Formula & Symmetry & Case & Theory & Remark & Result \\
\hline
H-passivated Si(001)-(2×1) with rebonded SB step edges & - & reaction Si2H6(g) + H* → Si2H5* + H2(g) (exchange with a surface group; the molecule's Si atom gives one of its own H atoms to the leaving group, and takes the surface's) at a surface Si atom that is rebonded to a step, 4.73 nm² cell & r2SCAN+rVV10 & - & transition-state interatomic distance of the Si–Si bond made in the reaction 3.56 Å; d(Si–H) at the TS (bond formed) 2.81 Å; transition-state interatomic distance of the H–H bond made in the reaction 1.11 Å; length of the shortest of 3 scissile Si–H bonds in the TS geometry 1.50 Å; TS bond length r(Si–H), longest of 3 bonds broken in the reaction 1.64 Å; lower bound on the size of the imaginary frequency along the reaction coordinate at the TS 930 cm^-1 \\
gas-phase formation of NbHCl$_4$ and Al(CH$_3$)$_2$Cl from NbCl$_5$ and AlH(CH$_3$)$_2$ via ligand exchange & - & - & transition-state theory with Eckart tunneling on r2SCAN-D4//ωB97X-D3(BJ) & not checked against measurements; in ωB97M-V at 300 °C it's limited by collisions, so only an upper bound; overstated, as the saddle lies below the reactants & decadic logarithm of the reaction rate constant in cm³ per molecule per second at 100 °C in the high-pressure limit -9.5; decadic logarithm of the reaction rate constant in cm³ per molecule per second at 200 °C in the high-pressure limit -9.4; decadic logarithm of the reaction rate constant in cm³ per molecule per second at 300 °C in the high-pressure limit -9.4; decadic logarithm of the reaction rate constant in cm³ per molecule per second at 400 °C in the high-pressure limit -9.4 \\
a shorted capacitor of wurtzite GaN (0001) between N-ended WN(0001) electrodes & - & 8 cation planes thick, NiAs-type WN strained to fit the film, abrupt single-domain model & RPBE on r2SCAN+rVV10 geometries & not checked against measurements; an electrode reconstructed & internal electric field along the film normal (positive along the polarization) 0.3 MV/cm \\
post-reaction complex of the ligand exchange Ga(C$_2$H$_5$)$_3$ + Al(CH$_3$)$_3$ → Ga(C$_2$H$_5$)$_2$(CH$_3$) + Al(C$_2$H$_5$)(CH$_3$)$_2$ in the gas phase & - & singlet & ωB97X-D3(BJ) & - & d(Ga–C) for the bond broken by the reaction 3.67 Å; Ga-C MBO (bond broken on reaction) 0.00; d(Al–C) for the bond broken by the reaction 2.13 Å; Al-C MBO (bond broken on reaction) 0.58; Ga–C distance (bond formed in the reaction) 2.18 Å; Mayer bond order of the Ga–C bond formed in the reaction 0.57 \\
OH-terminated amorphous Al$_2$O$_3$ (7.2 OH nm⁻²) & - & reaction WCl5 → WCl4* + Cl*, 1.11 nm² cell & r2SCAN+rVV10 & one patch of a glass that a learned potential made; other bonds change too; the product is barely a minimum; the slab has a lower form & W–O bond length of the newly formed bond in the product 1.74 Å; Cl–Al bond length of the newly formed bond in the product 2.29 Å \\
single Sb adatom on substrate-free graphene with a Stone-Wales defect & - & - & r2SCAN+rVV10 & not checked against measurements & barrier to cross the sheet from its landing position 6.50 eV \\
cubic yttrium(III) oxide & Ia$\bar{3}$ & tungsten at the yttrium position (W$_{\mathrm{Y}}$), on the 8a site with 6 O neighbours at a mean 2.28 Å & HSE & - & zero-phonon energy for electron capture at a centre of charge +3 2.92 eV; Franck-Condon shift d$_{FC}$ for capture of an electron by a center of charge +3 1.14 eV; average phonon energy for electron capture in charge state +3 81 meV; lower bound on the Huang–Rhys factor S for electron capture in charge state +3 14.0; classical ΔE$_b$ for nonradiative electron capture at charge +3 0.70 eV; PL band maximum ħω_max for radiative capture of a CBM electron in charge state +3 1.79 eV \\
zinc-blende GeSi & F-43m & Al on Si's site, ordered model, charge -1 & GGA-PBEsol & - & diagonal element of the isotropic on-site force-constant matrix of Al 10.7 eV/Å² \\